First-principles data

According to SevenNet-l3i5 (machine-learned potential), a (001)-oriented diamond cubic silicon surface (space group Fd-3m) (hydrogen-terminated film, 13.7 Å thick) has a surface energy relative to the bulk and H2 molecules of 0.470 J/m².
At the PBE+D3(BJ) level, a neutral arsenic-site vacancy in GaInAsSb (space group P3m1) (36-atom supercell, elemental reference states) (remark: doubtful: it includes the strain energy of another functional's geometry) shows a defect formation energy of 1.58 eV.
At the PBE level, a lead-for-hafnium substitution (site 2 of 3) in Hf3CN2 (space group P-3m1) (doped with 5.56% lead) shows a density of states within about 0.4 eV of the Fermi level of 0.252 states/eV per atom.
At the HSE06@PBE level, a (110)-oriented zinc-blende Si0.5Ge0.5 surface (hydrogen-terminated film, 7.9 Å thick) shows an ionization energy of 4.95 eV.
At the r2SCAN+D3(BJ) level, a 2D sheet of 2H-WSSe (1-layer) (remark: doubtful) shows an ionization energy of 5.28 eV.
At the PBE level, manganese disulfide (space group P-1) (remark: doubtful: the gap is so narrow that the bands may be inverted) shows a mean electron mass of 4.12 m_e.
At the r²SCAN level, the (101) surface of tetragonal BaFe2As2 (space group I4/mmm) (11.4 Å film) (remark: doubtful: it includes the strain energy of another functional's geometry) shows a surface energy of 1.29 J/m2.
According to r²SCAN, ordered AgBr0.75Cl0.25 (space group Pm-3m) has a highest zone-centre vibration of the computed cell of 140.9 cm⁻¹ and an energy of mixing from AgCl and AgBr in the Fm-3m structure of 4.554 meV/atom.
At the PBEsol level, W4Ni (space group Fmmm) shows a volume of 14.7 Å³/atom.
According to PBE+D3, a (100)-oriented AlB2N2P surface (space group Imm2) (6.7 Å slab) has an ionization energy of 4.27 eV.
At the SevenNet-l3i5 (machine-learned potential) level, Ba2LaTaO6 (space group C2/m) shows an energy of formation of -3.10 eV/atom.
At the SevenNet-0 (machine-learned potential) level, a neutral titanium-site vacancy in B27 titanium monosilicide (Si-rich case, periodic cell with 32 atoms) shows a defect formation energy of 1.02 eV.
At the PBE level, CdSiCTe (space group P3m1) (remark: doubtful: it includes the strain energy of another functional's geometry) shows an energy of formation of 0.66 eV/atom.
At the SevenNet-0 (machine-learned potential) level, CsMgCl3 (space group R-3m) shows a volume of 28.8 Å³/atom.
According to PBE+D3(BJ), Mo2S2SeTe (space group P3m1) has a lattice constant a of 3.258 Å and a lattice constant c of 12.61 Å.
At the PBEsol level, Co3Pd (space group Imm2) shows a net moment of 1.41 μB/atom.